compound  system  method  remark  result
isolated neutral V–Mn diatomic system  lowest-energy state found, with respect to the isolated atoms  scalar-relativistic ωB97M-V  not checked against measurements  interaction energy at a separation of 1.1 Å 25.95 eV; interaction energy at a separation of 1.2 Å 13.29 eV; interaction energy at a separation of 1.3 Å 6.506 eV; interaction energy at a separation of 1.4 Å 3.281 eV; interaction energy at a separation of 1.5 Å 1.742 eV; interaction energy at a separation of 1.6 Å 0.957 eV
an isolated pair of neutral Cl and Ca atoms  lowest electronic state found, relative to the separate atoms  scalar-relativistic MP2  not checked against measurements  interaction energy at a separation of 0.45 Å 1049.6 eV; interaction energy at a separation of 0.6 Å 485.1 eV; interaction energy at a separation of 0.7 Å 317.0 eV; interaction energy at a separation of 0.8 Å 206.1 eV; interaction energy at a separation of 0.9 Å 131.4 eV; interaction energy at a separation of 1 Å 84.95 eV
isolated neutral Ni–Bi diatomic system  lowest-energy state found, with respect to the isolated atoms  scalar-relativistic MP2  not checked against measurements; lacks spin-orbit coupling, which matters here  interaction energy at a separation of 1 Å 196.2 eV; interaction energy at a separation of 1.1 Å 122.9 eV; interaction energy at a separation of 1.2 Å 76.43 eV; interaction energy at a separation of 1.3 Å 47.33 eV; interaction energy at a separation of 1.4 Å 29.01 eV; interaction energy at a separation of 2.2 Å -1.502 eV
isolated neutral N–Ca diatomic system  lowest-energy state found, with respect to the isolated atoms  scalar-relativistic ωB97M-V  not checked against measurements  interaction energy at a separation of 0.9 Å 39.73 eV; interaction energy at a separation of 1 Å 22.97 eV; interaction energy at a separation of 1.1 Å 13.50 eV; interaction energy at a separation of 1.2 Å 8.014 eV; interaction energy at a separation of 1.3 Å 4.625 eV; interaction energy at a separation of 1.4 Å 2.365 eV
an isolated pair of neutral Si and Fe atoms  lowest electronic state found, relative to the separate atoms  scalar-relativistic Hartree-Fock  not checked against measurements  interaction energy at a separation of 1.8 Å 2.155 eV; interaction energy at a separation of 2 Å 0.321 eV
isolated neutral He–Hg diatomic system  lowest-energy state found, with respect to the isolated atoms  scalar-relativistic PBE0  not checked against measurements  interaction energy at a separation of 0.1 Å 9735.3 eV; interaction energy at a separation of 0.125 Å 6629.8 eV; interaction energy at a separation of 0.15 Å 4715.0 eV; interaction energy at a separation of 0.2 Å 2616.2 eV; interaction energy at a separation of 0.25 Å 1610.1 eV; interaction energy at a separation of 0.3 Å 1065.9 eV
an isolated pair of neutral K and Ru atoms  lowest electronic state found, relative to the separate atoms  scalar-relativistic LDA  not checked against measurements  interaction energy at a separation of 1.2 Å 43.46 eV; interaction energy at a separation of 1.3 Å 27.29 eV; interaction energy at a separation of 1.4 Å 16.61 eV; interaction energy at a separation of 1.5 Å 9.425 eV; interaction energy at a separation of 1.6 Å 4.861 eV; interaction energy at a separation of 1.8 Å 0.436 eV
an isolated pair of neutral S and Ag atoms  lowest electronic state found, relative to the separate atoms  scalar-relativistic Hartree-Fock  not checked against measurements  interaction energy at a separation of 0.25 Å 8066.0 eV; interaction energy at a separation of 0.3 Å 5366.4 eV; interaction energy at a separation of 0.35 Å 3724.3 eV; interaction energy at a separation of 0.4 Å 2603.3 eV; interaction energy at a separation of 0.45 Å 1867.8 eV; interaction energy at a separation of 0.5 Å 1377.3 eV